r2SCAN + spin-orbit coupling gives Fe₂MoV in P4/mmm a magnetic anisotropy constant of 0.31 MJ/m³, a magnetic anisotropy energy of 0.034 meV per magnetic atom, a magnetic anisotropy field of 1.1 T, a magnetic hardness parameter of 0.85 and a bound on the energy product of 106 kJ/m³.